DFT results

1. SrGaP (100) (No. 62), 10.8 Å thick: PBEsol surface energy per unit area 1.01 J m⁻²
2. Ti4Co3Pd (11-20) (No. 166), 6.3 Å thick: PBEsol surface energy per unit area 1.84 J m⁻²
3. Au2Ag (100) (No. 62), 8.7 Å thick: HISS (remark: doubtful: it includes the strain energy of another functional's geometry) surface energy per unit area 1.07 J m⁻²
4. LaCuIn2 (Cmcm), (100) surface, 9.0 Å film: PET-OMat-S (machine-learned potential) surface energy per unit area 0.84 J m⁻²
5. FeB2 (P63/mmc), (10-10) surface, 7.2 Å film: r2SCAN (remark: doubtful) surface energy per unit area 2.22 J m⁻²
6. L12 Ni3Sn (111) (No. 221), 4.2 Å thick: CHGNet 0.3.0 (machine-learned potential) surface energy per unit area 1.11 J m⁻²
7. Ca3Ga2Ge2 (010) (No. 71), 11.1 Å thick: r2SCAN surface energy per unit area 1.07 J m⁻²
8. IrSb (P63/mmc), (11-20) surface, 8.0 Å film: optPBE-vdW (remark: doubtful: it includes the strain energy of another functional's geometry) surface energy per unit area 1.07 J m⁻²
9. Li2NbF6 (P-31m), (10-10) surface, 4.3 Å film: r2SCAN surface energy per unit area 0.36 J m⁻²
10. YScRuAg (110) (No. 99), 4.7 Å thick: r2SCAN+rVV10 (remark: doubtful: it includes the strain energy of another functional's geometry) surface energy per unit area 1.46 J m⁻²
11. BaZnInGa2 (010) (No. 44), 11.3 Å thick: LDA (remark: doubtful: it includes the strain energy of another functional's geometry) surface energy per unit area 0.98 J m⁻²
12. Ti4TaRu5 (110) (No. 123), 8.7 Å thick: PBEsol surface energy per unit area 2.73 J m⁻²